Calculated properties

## wurtzite GaN in P63mc, F on N's site next to P on N's site, charge +1, spin 1/2, about C1 symmetry, nucleus: Ga with 2 N at 1.92 Å and 1 P at 2.23 Å, with the most spin
HSE results
remark: this charge is never the stable one; the isotropic part lacks core polarization
⁶⁹Ga principal hyperfine coupling constant (smallest in magnitude): 1188 MHz
intermediate-magnitude principal value of the ⁶⁹Ga hyperfine tensor: 1189 MHz
largest-magnitude principal value of the ⁶⁹Ga hyperfine tensor: 1438 MHz